First-principles data

| formula | system | theory | remark | initial-state Ga 1s binding energy relative to the average for gallium in the defect-free film [eV] | Ga 1s BE shift (initial state only, same atom, defective minus pristine) [eV] |
|---|---|---|---|---|---|
| amorphous 4:1:1 indium-gallium-zinc oxide | Ga atom (bonded to 4 O; 3.06 Å from the defect) at interstitial H (charge -1; as a hydroxyl; nearest metals In at 2.6 Å, In at 2.6 Å, In at 2.7 Å, Ga at 3.1 Å and In at 3.1 Å) | r²SCAN | not checked against measurements; a learned potential made the glass; metals trap two of the electrons, and in HSE06 such forms are almost never as stable as charge +1; includes a lasting rearrangement of the glass; without the cell's charged background, about 0.2 eV higher per unit of positive charge; with the core hole its sign may differ | 0.20 | 0.07 |
| amorphous 1:4:1 indium-gallium-zinc oxide | Ga atom (bonded to 5 O; 2.83 Å from the defect) at interstitial H (charge -1; as a hydroxyl; nearest metals Zn at 2.4 Å, Ga at 2.4 Å, Ga at 2.4 Å, Ga at 2.5 Å and Ga at 2.7 Å) | r²SCAN | not checked against measurements; a learned potential made the glass; metals trap two of the electrons, and in HSE06 such forms are almost never as stable as charge +1; includes a lasting rearrangement of the glass; without the cell's charged background, about 0.2 eV higher per unit of positive charge; with the core hole its sign may differ | -0.05 | 0.44 |
| amorphous In-Ga mixed oxide with a molar In-to-Ga ratio of 1:2 | Ga atom (bonded to 4 O; 3.88 Å from the defect) at an O vacancy (charge 0; the missing O was bonded to 3 Ga; nearest metals Ga at 1.6 Å, Ga at 2.0 Å, Ga at 2.1 Å, In at 3.3 Å and Ga at 3.4 Å) | r²SCAN | not checked against measurements; a learned potential made the glass; includes a lasting rearrangement of the glass; with the core hole its sign may differ | 0.10 | 0.15 |
| amorphous Ga-Zn mixed oxide with a molar Ga-to-Zn ratio of 5:1 | Ga atom (bonded to 4 O; 2.50 Å from the defect) at an O vacancy holding two H (charge +2; as one H on metal and a hydroxyl; the missing O was bonded to 2 Ga and 1 Zn; nearest metals Ga at 1.8 Å, Ga at 2.1 Å, Zn at 2.5 Å, Ga at 2.9 Å and Ga at 3.1 Å) | r²SCAN | not checked against measurements; a learned potential made the glass; without the cell's charged background, about 0.2 eV higher per unit of positive charge; with the core hole its sign may differ | 0.41 | 0.43 |
| amorphous Ga-Zn mixed oxide with a molar Ga-to-Zn ratio of 1:2 | Ga atom (bonded to 4 O; 2.95 Å from the defect) at an O vacancy (charge +2; the missing O was bonded to 1 Ga and 3 Zn; nearest metals Zn at 2.3 Å, Zn at 2.4 Å, Zn at 2.7 Å, Ga at 3.0 Å and Ga at 3.5 Å) | r²SCAN | not checked against measurements; a learned potential made the glass; without the cell's charged background, about 0.2 eV higher per unit of positive charge; with the core hole its sign may differ | 1.07 | 0.56 |
| amorphous In-Ga mixed oxide with a molar In-to-Ga ratio of 1:5 | Ga atom (bonded to 4 O; 2.84 Å from the defect) at an O vacancy holding one H (charge -1; as H on metal; the missing O was bonded to 3 Ga; nearest metals Ga at 1.7 Å, Ga at 1.8 Å, Ga at 2.2 Å, In at 3.2 Å and Ga at 3.4 Å) | r²SCAN | not checked against measurements; a learned potential made the glass; metals trap two of the electrons, and in HSE06 such forms are almost never as stable as charge +1; without the cell's charged background, about 0.2 eV higher per unit of positive charge; with the core hole its sign may differ | -0.16 | -0.36 |
| amorphous 2:3:1 indium-gallium-zinc oxide | Ga atom (bonded to 4 O; 3.93 Å from the defect) at an O vacancy (charge 0; the missing O was bonded to 2 Ga and 1 Zn; nearest metals Ga at 0.9 Å, Ga at 2.0 Å, Zn at 2.2 Å, Zn at 2.9 Å and Ga at 3.2 Å) | r²SCAN | not checked against measurements; a learned potential made the glass; includes a lasting rearrangement of the glass; with the core hole its sign may differ | -0.36 | 0.22 |
| amorphous 1:3:2 indium-gallium-zinc oxide | Ga atom (with a share of the trapped electrons; neighbours O at 1.92, 1.93 and 1.94 Å; nearest metal Zn at 2.56 Å; 1.55 Å from the defect) at an O vacancy (charge 0; the missing O was bonded to 2 Ga and 2 Zn; nearest metals Zn at 1.5 Å, Ga at 1.5 Å, Zn at 2.3 Å, Ga at 2.3 Å and Ga at 3.5 Å) | r²SCAN | not checked against measurements; a learned potential made the glass; with the core hole its sign may differ | -0.03 | -0.26 |
| amorphous InGaZnO4 of low density (5.24 g/cm³) | Ga atom (bonded to 4 O; 2.89 Å from the defect) at interstitial H (charge +1; as a hydroxyl; nearest metals Zn at 2.4 Å, Zn at 2.4 Å, Zn at 2.7 Å, In at 2.8 Å and Ga at 2.9 Å) | r²SCAN | not checked against measurements; a learned potential made the glass; includes a lasting rearrangement of the glass; without the cell's charged background, about 0.2 eV higher per unit of positive charge; with the core hole its sign may differ | -0.06 | 0.19 |
| Ga₂O₃ (amorphous) | Ga atom (bonded to 5 O; 3.68 Å from the defect) at an O vacancy (charge +2; the missing O was bonded to 3 Ga; nearest metals Ga at 2.4 Å, Ga at 2.5 Å, Ga at 2.7 Å, Ga at 3.1 Å and Ga at 3.7 Å) | r²SCAN | not checked against measurements; a learned potential made the glass; includes a lasting rearrangement of the glass; without the cell's charged background, about 0.2 eV higher per unit of positive charge; with the core hole its sign may differ | -0.11 | -0.18 |
| amorphous In-Ga-Zn oxide (In:Ga:Zn = 1:2:1) | Ga atom (bonded to 4 O; 2.64 Å from the defect) at interstitial H (charge -1; as a hydroxyl; nearest metals Zn at 2.3 Å, Zn at 2.4 Å, Ga at 2.6 Å, Zn at 2.8 Å and Ga at 3.1 Å) | r²SCAN | not checked against measurements; a learned potential made the glass; metals trap two of the electrons, and in HSE06 such forms are almost never as stable as charge +1; without the cell's charged background, about 0.2 eV higher per unit of positive charge; with the core hole its sign may differ | 0.11 | -0.03 |
| amorphous In-Ga mixed oxide with a molar In-to-Ga ratio of 1:1 | Ga atom (bonded to 4 O; 3.83 Å from the defect) at an O vacancy holding one H (charge -1; as H on metal; the missing O was bonded to 4 In; nearest metals In at 2.0 Å, In at 2.1 Å, In at 2.3 Å, In at 2.4 Å and In at 3.8 Å) | r²SCAN | not checked against measurements; a learned potential made the glass; it may ionize in a larger cell; metals trap two of the electrons, and in HSE06 such forms are almost never as stable as charge +1; without the cell's charged background, about 0.2 eV higher per unit of positive charge; with the core hole its sign may differ | 0.01 | 0.11 |
| amorphous Ga-Zn mixed oxide with a molar Ga-to-Zn ratio of 2:1 | Ga atom (bonded to 4 O; 4.00 Å from the defect) at interstitial H (charge +1; as a hydroxyl; nearest metals Ga at 2.3 Å, Zn at 2.6 Å, Zn at 2.6 Å, Ga at 3.0 Å and Zn at 3.3 Å) | r²SCAN | not checked against measurements; a learned potential made the glass; without the cell's charged background, about 0.2 eV higher per unit of positive charge; with the core hole its sign may differ | -0.40 | -0.05 |
| amorphous 3:2:1 indium-gallium-zinc oxide | Ga atom (bonded to 4 O; 3.80 Å from the defect) at an O vacancy (charge 0; the missing O was bonded to 1 In, 1 Ga and 1 Zn; nearest metals Zn at 1.6 Å, Ga at 1.6 Å, In at 2.2 Å, Ga at 3.2 Å and Ga at 3.7 Å) | r²SCAN | not checked against measurements; a learned potential made the glass; with the core hole its sign may differ | 0.22 | 0.05 |
| amorphous 2:1:3 indium-gallium-zinc oxide | Ga atom (bonded to 4 O; 3.72 Å from the defect) at an O vacancy (charge +2; the missing O was bonded to 3 In and 1 Zn; nearest metals In at 2.3 Å, In at 2.3 Å, In at 2.4 Å, Zn at 2.8 Å and Zn at 3.3 Å) | r²SCAN | not checked against measurements; a learned potential made the glass; without the cell's charged background, about 0.2 eV higher per unit of positive charge; with the core hole its sign may differ | 0.09 | 0.09 |
| amorphous Ga-Zn mixed oxide with a molar Ga-to-Zn ratio of 1:1 | Ga atom (bonded to 4 O; 3.80 Å from the defect) at interstitial H (charge -1; as H on metal; nearest metals Ga at 1.6 Å, Ga at 2.5 Å, Zn at 2.7 Å, Ga at 2.8 Å and Zn at 3.0 Å) | r²SCAN | not checked against measurements; a learned potential made the glass; usually not the lowest form at this charge; includes a lasting rearrangement of the glass; without the cell's charged background, about 0.2 eV higher per unit of positive charge; with the core hole its sign may differ | -0.07 | -0.07 |
| amorphous In-Ga oxide (In:Ga = 2:1) | Ga atom (bonded to 4 O; to 5 O without the defect; 2.14 Å from the defect) at an O vacancy (charge +2; the missing O was bonded to 1 In and 2 Ga; nearest metals Ga at 2.1 Å, Ga at 2.2 Å, In at 2.3 Å, Ga at 3.2 Å and In at 3.5 Å) | r²SCAN | not checked against measurements; a learned potential made the glass; without the cell's charged background, about 0.2 eV higher per unit of positive charge; with the core hole its sign may differ | 0.67 | 0.62 |
| amorphous In-Ga-Zn oxide (In:Ga:Zn = 5:1:6) | Ga atom (with a share of the trapped electrons; neighbours O at 1.87, 1.93 and 2.10 Å; H at 1.82 Å; nearest metal In at 2.77 Å; 1.59 Å from the defect) at an O vacancy holding one H (charge -1; as H on metal; the missing O was bonded to 2 In and 1 Ga; nearest metals Ga at 1.6 Å, In at 1.7 Å, In at 2.4 Å, Zn at 3.3 Å and Zn at 3.7 Å) | r²SCAN | not checked against measurements; a learned potential made the glass; it may ionize in a larger cell; metals trap two of the electrons, and in HSE06 such forms are almost never as stable as charge +1; without the cell's charged background, about 0.2 eV higher per unit of positive charge; with the core hole its sign may differ | 0.29 | 0.23 |